DFT results

Within HSE, triclinic CaGe2O5 (pressure: 6 GPa) is found to have a relative volume change of -4.379 %.
C18H12N2O2 (C2) (at 4 GPa) was studied in r2SCAN+D3(BJ), where its relative volume change equals -16.98 %.
rhombohedral double perovskite Ba2BiTaO6 (pressure: 6 GPa) was studied in GGA-PBEsol, where its relative volume change equals -4.020 %.
Within GGA-PBEsol, SrMnBi2 (I-4m2) (at 1.5 GPa) is found to have a relative volume change of -3.630 %.